Calculated properties

Crystal	System	Theory	Remark	Energy relative to the antipolar Pbca phase [meV per formula unit]
tetragonal (P42/nmc) ZrO2 with Si on 12.5% of the cation sites, with the dopants filling adjacent cation planes in turn, normal to the polar phase's b axis	stress-free, Zr28Si4O64 cell	DFT (PBEsol)	the same calculation in r2SCAN+rVV10 missed its lab check	-158.5